First-principles data

When one impact of a neutral 25 eV Cl atom on pristine Si(100) in the p(2×2) asymmetric-dimer structure (incidence along the surface normal, lateral distance 1.79 Å to an Si at the top and 0.84 Å to an Si 1.4 Å below the top, slab temperature 0 K, at peak projectile force) is calculated with r2SCAN molecular dynamics (remark: one trajectory, not a mean), the net force on the projectile is 27.6 eV/Å, the internuclear distance between the projectile and the closest Si atom is 1.60 Å, the projectile depth below the topmost host atom (negative if above) is 0.35 Å and the kinetic energy E_kin of the bombarding particle is 14.66 eV.